DFT results

Task: estimate the GGA-PBEsol result for Sn2PbSeTe2(11-20) surface (space group P3m1, #156) (film thickness 4.4 Å).
Answer: mean nearest-neighbour distance 2.846 Å, height difference between the highest and lowest nuclei in the film 2.210 Å and minimum interatomic distance 2.729 Å